Calculated properties

At the r²SCAN level, NaSr2SiBr (space group P4mm) shows a density of states N(E) averaged over approximately EF ± 0.2 eV of 0.127 states/eV per atom.
According to r²SCAN, PtIrNiAl (space group R3m) (remark: doubtful: it includes the strain energy of another functional's geometry) has an E_form of -0.27 eV per atom.
At the GGA-PBE level, In5Al3N8 (space group P3m1) shows a theoretical electronic band gap of 0.34 eV.
According to GGA-PBE, tetragonal barium titanate has an E_form of -3.07 eV per atom. As measured, it has a formation enthalpy of -1659.8 kJ/mol (298 K).
At the LDA level, RuFe3C4 (space group R3) shows a ρ of 7.658 g/cm3, an average nearest-neighbor distance of 1.874 Å, a cell length a of 5.839 Å, a cell parameter along the c axis of 6.978 Å and a mean C-site bond distance (CN = 13) of 2.423 Å.
According to PBE+D3(BJ), trigonal tellurium (space group P3221) (-1% uniaxial strain parallel to [1-100]) has an E(ε) − E(0) of 0.319 meV/atom and a uniaxial stress (tension positive) of -0.312 GPa.
At the HSE06@PBE level, Rb2PtSi2 (space group P-3m1) shows a theoretical minimum vertical band gap of 0.481 eV.
According to r²SCAN, TaSiC2 (space group P-4m2) has a density of states N(E) averaged over approximately EF ± 0.2 eV of 0.512 states/eV per atom and an average vF of 4.018 10⁵ m/s.
At the GGA-PBE level, a free-standing 2D crystal of VSe2 (vanadium diselenide) (lattice fixed to that of NbSe2) shows an electron affinity χ of 5.31 eV.
According to GGA-PBE, YCr4B4 (space group Ccce) has a cell length a of 7.232 Å, a lattice constant b of 7.256 Å and a cell parameter along the c axis of 7.393 Å.
According to PBE+D3, CuSn2ZnO4 (space group P4mm) (at 1 GPa) has a density of states N(E) averaged over approximately EF ± 0.2 eV of 0.221 states/eV per atom.
According to LDA, LaAsO4 (lanthanum arsenate) (space group I41/amd) (at 16 GPa) (remark: without LO-TO splitting) has an ω_max(Γ) of 938 cm⁻¹.
According to GGA-PBE, Ga2PAs (space group Cm) has a cell length a of 13.18 Å, a lattice constant b of 3.977 Å, a cell parameter along the c axis of 6.889 Å, a ρ of 4.582 g/cm3, an average nearest-neighbor distance of 2.410 Å and a conventional unit cell angle β of 100.0 °.
At the LDA level, Zr3N (space group P6322) shows a theoretical electronic band gap of 0.00 eV.
At the EAM (force field) level, Pt2CuAl (space group P4/mmm) (+1.5% uniaxial strain along [110]) (remark: doubtful: it relaxed to a cell whose proportions differ from the given one's by over 8%) shows an E(ε) − E(0) of 1.684 meV/atom and a uniaxial stress (tension positive) of 2.537 GPa.
At the GGA-PBEsol level, MgGaSe2I (space group P2/m) shows an atomic volume of 27.2 Å³ per atom.